[PBE0-D3(BJ)//ωB97X-D3(BJ)] oxidative addition Mo(CH2CHCHCH2)2(g) + SiH2Cl2(g) → Mo(CH2CHCHCH2)2(SiH2Cl)Cl(g) (remark: the same calculation in ωB97M-V missed its lab check on activation energies; a lower saddle may exist): ΔH‡(298 K) relative to separated reactants on the triplet surface = -13.4 kJ mol⁻¹
[LAK on r²SCAN geometries] amorphous In-Zn oxide (In:Zn = 1:3), Zn atom (bonded to 4 O at 2.01 to 2.06 Å), defect-free, quenched sample 5 (remark: such values missed their lab check; a learned potential made the glass): nuclear quadrupole coupling constant C_Q of ⁶⁷Zn = 17.6 MHz
[r2SCAN] Cu (Fm-3m, cubic), decohesion at a (111) layer of silver atoms substituting for copper, Γ_Ag = 18.09 nm⁻² (1 per primitive 2D cell), cell charge q = 0, cleaved between atomic planes spaced by 2.06 Å: cohesive stress at a rigid separation of 0.25 Å = 12.3 GPa, cohesive stress at a rigid separation of 0.45 Å = 14.4 GPa, cohesive stress at a rigid separation of 0.49 Å = 14.4 GPa, cohesive stress at a rigid separation of 0.65 Å = 13.9 GPa, cohesive stress at a rigid separation of 0.9 Å = 11.7 GPa, cohesive stress at a rigid separation of 1.4 Å = 7.30 GPa
[r²SCAN+rVV10] (11-20) face of AlN, otherwise bare, reaction NH3(g) + C2H5* → NH2* + C2H6(g) (exchange with a surface group; the molecule's H atom bonds to the surface group's C atom, and the rest of the molecule stays on the surface) at a surface Al atom, one N neighbour carrying H, 1.07 nm² slab cell (remark: not checked against measurements): E_act (adsorbed reactants → TS) = 1.35 eV, energy of the transition state with respect to the infinitely separated reactants = -0.43 eV
[harmonic transition-state theory on RPBE//rev-vdW-DF2] reaction AlH3(N(CH3)3)* → AlH2(N(CH3)3)* + H* on Al/Sc-terminated Al3Sc(111) precovered with 3.0 (Cp) per nm², slab area 2.03 × 10⁻¹⁴ cm² per cell (remark: the surface itself rearranges; may include a further rebuilding of the surface; no saddle, as the path falls straight to the products; may be too fast, as any rise to the separated fragments isn't counted): log10 k_fwd (s⁻¹) at 200 °C = 12.5, log10 k_fwd (s⁻¹) at 300 °C = 12.4, log10 k_fwd (s⁻¹) at 400 °C = 12.3, log10(reaction probability per collision from the gas) at 300 °C, site blocking by the layer ignored = -5.2
[HISS + transition-state theory with r²SCAN prefactors] H interstitial in 1:1:1 (In:Ga:Mg) amorphous In-Ga-Mg oxide, 154-atom model no. 5 (remark: a learned potential made the glass; the activation energy is too high, to judge by measurements on In-Ga-Zn oxides): log10 of the defect diffusion coefficient in cm²/s at 100 °C, with the Fermi level at the CBM and trapping at charge -1 = -27.6, log10 of the defect diffusion coefficient in cm²/s at 200 °C, with the Fermi level at the CBM and trapping at charge -1 = -21.7, log10 of the defect diffusion coefficient in cm²/s at 300 °C, with the Fermi level at the CBM and trapping at charge -1 = -17.9, log10 of the defect diffusion coefficient in cm²/s at 400 °C, with the Fermi level at the CBM and trapping at charge -1 = -15.2
[transition-state theory with Eckart tunneling on CCSD(T)//ωB97X-D3(BJ)] gas-phase reaction WBr3F2 + HF → WBr2F3 + HBr (remark: the same calculation in ωB97M-V missed its lab check on rates; overstated, as the saddle lies below the reactants; strong spin-orbit coupling is left out; its basis overbinds saddles with such heavy atoms, so the barrier is probably too low): log10 of the high-pressure-limit rate constant (cm³ molecule⁻¹ s⁻¹) at 100 °C = -12.2, log10 of the high-pressure-limit rate constant (cm³ molecule⁻¹ s⁻¹) at 200 °C = -12.4, log10 of the high-pressure-limit rate constant (cm³ molecule⁻¹ s⁻¹) at 300 °C = -12.5, log10 of the high-pressure-limit rate constant (cm³ molecule⁻¹ s⁻¹) at 400 °C = -12.6
[RPBE//rev-vdW-DF2] the reaction Ti(cyclo[CCHCHCHCH])* → Ti* + cyclo[CCHCHCHCH]* on N/Ti-terminated TiN(100) (remark: this method puts whole depositions too far uphill): reaction energy for separately adsorbed reactants and products = 2.86 eV
[ωB97X-D3(BJ)] product complex of the gas-phase ligand exchange TiH(N(CH3)2)2Cl + SiH4 → TiH2(N(CH3)2)2 + SiH3Cl, multiplicity: singlet: silicon–chlorine distance for the bond that the reaction forms = 2.13 Å, Si-Cl MBO (bond formed on reaction) = 1.03
[HSE06] hexagonal GeO2, F_O-Y_Ge complex, lowest formation energy configuration for each q (remark: not checked against measurements): relaxation volume in charge state -2 with the Fermi level at the valence band maximum = 27.3 Å^3, relaxation volume for q = -2, EF at the CBM = 9.3 Å^3, slope of defect formation energy vs. (001) biaxial tensile strain, charge state -2, Fermi level at VBM = -115 meV/%, dE_f/dε for uniaxial stress ∥ [100] (ε > 0 in tension, q = -2, EF = E_VBM, min. over orientations) = -79 meV/%, max. dE_f/dε over orientations (uniaxial stress ∥ [100], tensile ε > 0, q = -2, EF = E_VBM) = -4 meV/%
[r2SCAN] HfZrO4 (hafnium zirconium oxide) (Pc, monoclinic), Sr_Hf-V_O complex, polar orthorhombic phase, Hf and Zr in alternate (001) planes, charge 0, on the O site with 2 Hf at 2.04 to 2.13 Å and 1 Zr at 2.17 Å, atom: O with 2 Zr at 2.09 to 2.21 Å, 1 Hf at 2.12 Å and 1 Sr at 2.51 Å, 2.5 Å from the defect: net Bader charge on O in the ground state = -1.34 e, O Bader charge variation ΔQ with respect to the perfect lattice = 0.00 e
[RPBE//rev-vdW-DF2] SiH4* → SiH3* + H* on Si-terminated IrSi(011) (b < a < c) with 8.9 Cl nm⁻² preadsorbed, slab area 1.57 × 10⁻¹⁴ cm² per cell: Ea from the adsorbed reactant = 1.16 eV, activation barrier for the back reaction starting from separately adsorbed products = 1.81 eV
[optB88-vdW//rev-vdW-DF2] AlCpI adsorbed on Al-terminated NiAl(100) (remark: the same calculation in rev-vdW-DF2 missed its lab check; an adsorbate's ring lies on the surface, and has nearly left its metal; some starts fell apart, so it may be short-lived): formation energy ΔEf with respect to solid aluminum and gaseous CH4, HI and H2 = 1.95 eV
[optB88-vdW//rev-vdW-DF2] the reaction SiH3Cl* → SiH3* + Cl* on Si-terminated TaSi2(10-12) precovered with 11.8 Si per nm², 1.53 nm² cell (remark: the same calculation in rev-vdW-DF2 missed its lab check on clean surfaces' barriers): Ea from the adsorbed reactant = 0.49 eV, activation barrier for the back reaction starting from separately adsorbed products = 1.55 eV, Ea,app (from the gas-phase reactant) = 0.00 eV
[rev-vdW-DF2] elementary reaction cyclo[CH2CH2CH2CHCH]_ads → cyclo[CH2CH2CHCHCH]_ads + H_ads over Si/Ti-terminated C54-type TiSi2(131) (axis setting a < b < c) (remark: not checked against measurements): reaction energy for separately adsorbed reactants and products = 0.27 eV
[binary-encounter-Bethe (BEB) theory on G0W0 levels//ωB97X-D3(BJ)] gaseous AlF3(SMe2), name: (dimethyl sulfide)trifluoroaluminium (remark: not checked against measurements): peak position of the electron-impact ionization cross section = 88 eV
[r²SCAN+rVV10//rev-vdW-DF2] Si2H6 adsorbed on the mixed nickel/silicon-terminated (111) face of NiSi already covered with 2.6 PF3 species per square nanometer, slab area 1.16 × 10⁻¹⁴ cm² per cell (remark: the same calculation in rev-vdW-DF2 missed its lab check on clean surfaces): adsorption energy, with more negative values meaning stronger binding = -0.42 eV
[r²SCAN+rVV10] hydroxylated m-HfO2(-111) surface (OH coverage: 2.3 nm⁻² terminal, 2.3 nm⁻² bridging), gain peak (mostly the symmetric C-H stretch of CH3 bonded to In; the higher in wavenumber of 2 such) in the infrared difference spectrum (after less before, reacting groups only, field normal to the surface, 20 cm-1 line width) of the step O-H* + InMe3 → O-InMe2* + CH4, computational cell 1.3 nm² in area (remark: not checked against measurements; noisy force constants; the product may have lower forms): infrared intensity per cell of a single line as high as the gain peak = 4.4 km/mol
[rev-vdW-DF2 on r²SCAN+rVV10 geometries] a-Hf2Si2O5N2, reaction Si-N + H2 → Si-H + H-N of one molecule with one Si-N bond, one bond of length 1.78 Å, chosen for low product energy, between the attacked Si (bound to 3 O and 1 N) and the departing N (bound to 3 Si, at 116° and 120° to the bond) (remark: not checked against measurements; a learned potential made the glass; the search is unsure in glasses with a metal): initial-state energy (molecule next to the bond) referenced to the free gas and the bare glass = 0.43 eV
[PBEsol] diffusion of Sn along the fcc Ir Σ5 (210)[001] symmetric tilt GB (remark: the same calculation in r2SCAN missed its lab check): [001] diffusion activation energy, migration plus any defect formation = 2.98 eV, [1-20] diffusion activation energy, migration plus any defect formation = 3.41 eV, activation energy in the easiest direction minus the bulk value = -1.23 eV, minimum Qgb plus segregation energy, relative to lattice diffusion = -2.34 eV
[r2SCAN] Au (Fm-3m), free-standing 2.3 nm diameter [110] nanowire, 69 atoms per repeat: electronic density of states at the Fermi energy, N(EF) = 0.340 states/(eV atom)
[PBEsol on r²SCAN geometries] Si at an Mo site in a-Mo2C, avg. over sites (remark: not checked against measurements; a learned potential made the glass; some hops differ from the host atom's; sites were chosen for an easy hop of the host's atom): binding energy of the solute–V_Mo pair at neighbouring sites (positive = bound) = 0.15 eV
[LAK on r²SCAN geometries] amorphous indium gallium zinc oxide with an atomic ratio of In:Ga:Zn = 1:1:2, O atom (bonded to 1 In, 1 Ga and 1 Zn; 3.53 Å from the defect) at an O vacancy (charge +2; the missing O was bonded to 4 In; nearest metals In at 2.3 Å, In at 2.4 Å, In at 2.4 Å, Zn at 2.8 Å and In at 3.3 Å) (remark: such values missed their lab check; a learned potential made the glass; includes a lasting rearrangement of the glass): ¹⁷O quadrupolar coupling constant C_Q = 4.22 MHz
[LAK on r²SCAN geometries] gallium zinc oxide (amorphous, 5 Ga per 1 Zn), Ga atom (bonded to 5 O; 3.26 Å from the defect) at interstitial H (charge -1; as H on metal; nearest metals Ga at 1.7 Å, Ga at 1.9 Å, Ga at 2.7 Å, Ga at 3.3 Å and Ga at 3.4 Å) (remark: such values missed their lab check; a learned potential made the glass; usually not the lowest form at this charge): ⁷¹Ga QCC (C_Q) = -9.1 MHz